Calculations on NaAuO (space group Cmme) (constrained to the InAuO lattice) with PBEsol yield an average nearest-neighbor distance of 2.115 Å and a ⟨d_NN⟩ (Na site, 2-fold coordination) of 2.334 Å.
Calculations on Sn3Si5 (space group Cm) with HSE06@PBE yield a calculated E_g of 0.65 eV.
Calculations on W3ReFe8 (space group P3m1) with PBE (remark: doubtful) yield a formation energy per atom of -0.03 eV atom⁻¹.
With HSE06@PBE, we obtain for Hf3ZrO8 (space group Pmm2) a calculated E_g of 6.39 eV.
Calculations on Rb5Hg3 (space group P3m1) (constrained to the Rb5Ag3 lattice) with PBE yield an average nearest-neighbor distance of 3.686 Å and an average distance from the Hg site to the atoms in its nearest-neighbour shell of 3.397 Å.
Calculations on Pt5CoSi2Ge (space group Pm) with MACE-MPA-0 (machine-learned potential) yield an atomic volume of 14.5 Å³/atom.
With optB88-vdW, we obtain for rock-salt LaAs (space group Fm-3m) (uniaxially strained by +1.5% along [110], zero transverse strain) a strain energy of 2.496 meV/atom and a uniaxial stress σ (positive in tension) of 1.764 GPa.
With LDA, we obtain for Cd3ZnTe4 (space group Pm) a hole effective mass (harmonic mean over directions) of 0.141 m_e.
With r²SCAN, we obtain for Ni (space group Fm-3m) a net magnetic moment μ of 0.73 μB/atom. When it is measured, the saturation moment per atom is 0.6 μB (bulk value).
Calculations on β-tridymite SiO2 (space group P63/mmc) (+1.6% biaxial strain in the (10-10) plane) with r²SCAN yield a unit cell dimension c of 8.678 Å, a density of 1.935 g/cc, an average nearest-neighbor distance of 1.610 Å, a minimum distance from O to its nearest neighbors of 1.605 Å, a maximum first-shell bond length around oxygen of 1.618 Å and a relative change in the (10-10) interplanar spacing of -1.497 %. Measurements on unstrained SiO2 (high tridymite, P63/mmc) find a = 5.03, c = 8.22 Å (above 200 C) and a density of 2.2 g/cm³ (given as specific gravity).
Calculations on SbInSe2Te (space group R3m) with LDA (remark: doubtful: the gap is so narrow that the bands may be crossed or inverted) yield a calculated E_g of 0.09 eV.
With PBEsol, we obtain for LiAlS2 (space group P3m1) ((0001) biaxial strain, ε_∥ = +3%, ε_⊥ = 0) (remark: without LO-TO splitting) a highest optical phonon frequency at Γ of 544 cm^-1.
Calculations on CaZn2P2 (space group P-3m1) (-3% isotropic strain within the (10-10) plane) with MACE-MPA-0+D3(BJ) (machine-learned potential) yield a lowest optical-branch frequency at the BZ center (negative for an imaginary mode) of 103.2 cm^-1.
With PBEsol, we obtain for cubic perovskite CaRuO3 a spin polarisation in the vicinity of the Fermi level of 8.21 % and a maximum atom-resolved spin moment of 0.808 μB.
Calculations on an ultrathin sheet of BP with r²SCAN yield an E_vac − E_CBM of 4.15 eV.
With PBE, we obtain for HfZrN2 (space group P4/mmm) ((001) biaxial strain, ε_∥ = +1.6%, ε_⊥ = 0) a lowest optical-branch frequency at the BZ center (negative for an imaginary mode) of 165.2 cm^-1.
Calculations on Cu3Si4O12 (space group Im-3) with PBEsol yield an atomic volume of 8.4 Å³/atom.
With PBE+D2, we obtain for NiPTe3 (space group C2/m) a calculated E_g of 0.00 eV.
Calculations on Fe (space group Fm-3m) with PBE (remark: doubtful) yield a density of electronic states g(E) within roughly 0.2 eV on either side of the Fermi level of 1.734 states/eV per atom and an average Fermi velocity of 3.572 10⁵ m/s.
Calculations on C54 TiSi2 (space group Fddd) (uniaxially strained by +2.4% along [010], zero transverse strain) with PBE (remark: doubtful: the average over energy may be far from the value at the Fermi level itself, and can even change the other way) yield a density of electronic states g(E) within roughly 0.2 eV on either side of the Fermi level of 0.383 states/eV per atom.
Calculations on SiGe9 (space group Imm2) with PET-OMat-S (machine-learned potential) yield a lowest optical-branch frequency at the BZ center (negative for an imaginary mode) of 65.94 cm^-1.
With PBEsol, we obtain for CuIr (space group P4/mmm) an atomic volume of 12.9 Å³/atom.
With PBE0@PBE, we obtain for mullite-type Bi2Al4O9 ((001) biaxial strain, ε_∥ = +2%, ε_⊥ = 0) a calculated E_g of 4.88 eV.
With PBEsol, we obtain for TaNbCr4 (space group F-43m) an a-axis length of 6.859 Å, a density of 9.917 g/cc, an average nearest-neighbor distance of 2.565 Å, a minimum distance from Nb to its nearest neighbors of 2.844 Å and a maximum first-shell bond length around niobium of 2.970 Å.